Computed values

Within one-shot HSE06 on r2SCAN+rVV10 orbitals and geometries, an isolated slab with 6 metal-atom layers built from bulk ferroelectric Pca21 HfO₂ in the (111) orientation (polar axis c, with 1 × (OH⁻ added on the positive face and H⁺ added on the negative face), doped with 1 Si for Hf per 45 Å² cell, dopants in the outermost cation layer at the polarization's negative face) (remark: not checked against measurements; includes a lasting rearrangement of the host) is found to have a solution energy (taking up α-cristobalite and giving off monoclinic HfO2) of 0.991 eV per Si.